Computed values

HSE predicts that a tantalum-for-vanadium substitution in VAl4O7 (Cmcm) (substitution level 1/4) (remark: doubtful) has a theoretical largest gap near E_F of 1.276 eV.
r²SCAN gives the (10-11) surface of Nb6Cu7 (R-3m) (12.6 Å thick) a workfunction of 3.93 eV.
HSE predicts that CaPtGa (P-6m2) (remark: doubtful: it includes the strain energy of another functional's geometry) has a formation energy of -0.89 eV/atom.
Hartree-Fock predicts that As substituting for Bi (site 2 of 2) in Bi2SbSe3 (P-3m1) (1 in 12) has a theoretical largest gap near E_F of 3.517 eV and a theoretical electronic gap between occupied and empty levels of 3.517 eV.
SOGGA gives a scandium-for-molybdenum substitution in TaMoSi2C4 (P3m1) (substitution level 1/4) a substitution energy E_sub of -0.89 eV.
LDA gives a neutral Si vacancy (next to 4 Si) in GeSi2 (P63/mmc) (36-atom cell) a cell spin magnetic moment of 0.000 Bohr magnetons and a largest on-site spin moment of 0.000 Bohr magnetons.
HSE predicts that Nb8Cu3NiAl12 (R-3m) has a theoretical energy gap of 0.00 eV.
HSE predicts that Ge substituting for Al (next to 1 As and 3 P) in In2AlPAs2 (P3m1) (1 in 8) has a theoretical electronic gap between occupied and empty levels of 0.000 eV.
HSE gives the (11-20) surface of Cs2NaMnH6 (P-3m1) (6.2 Å film) a specific surface energy of 0.21 J/m².
GGA-PBEsol predicts that K2Na2OBr2 (I4/mmm) (remark: doubtful) has a reciprocal of the direction-averaged inverse hole effective mass of 1.430 m₀.
r²SCAN predicts that the (10-11) surface of Ce2N2Se (P-3m1) (9.1 Å thick) has a specific surface energy of 1.29 J/m².
r²SCAN predicts that a tin-for-phosphorus substitution in Li2SrAg2P2 (R-3m) (substitution level 1/8) has a substitution energy E_sub of 1.51 eV.